Calculated properties

formula & symmetry & functional & calculated VBM–CBM gap [eV] \\
\hline
LiHg & Fd-3m, #227 & r2SCAN & 0.00 \\